DFT results

SrLa4Pt4 [I4/m] was studied in DFT-r2SCAN, where its interband ε2 (3 eV) equals 6.0 and its interband ε2 (5 eV) equals 5.1.

tetragonal BaCa3Mg4 [P4/mmm] was studied in DFT-r2SCAN, where its interband ε2 (3 eV) equals 5.7 and its interband ε2 (5 eV) equals 2.4.